## low-density a-InGaZnO4 (ρ = 4.75 g/cm³), H atom (neighbours Ga at 1.64 Å (which has 3 O), In at 2.00 Å (4 O); nearest O at 2.61 and 2.70 Å) at an O vacancy holding two H (charge +1; as two H on metals; the missing O was bonded to 2 In and 1 Ga; nearest metals Ga at 1.7 Å, In at 2.0 Å, In at 2.4 Å, Ga at 3.3 Å and Zn at 3.9 Å)
HSE06 on r2SCAN geometries results
remark: a learned potential made the glass; the structure isn't a minimum in HSE06; this form is never the stable one in HSE06
s-like net spin within the atom's PAW radius: 0.005 electrons